- WMoSi4C6 in P3m1, B incorporated on the Si sublattice (site 1 of 4), substitution level 1/16: DFT (r2SCAN) ΔE_sub 1.67 eV